{"compound": "cubic LiCo4AlO8", "space_group": "#216", "method": "DFT (r2SCAN)", "theoretical bandgap [eV]": 1.7}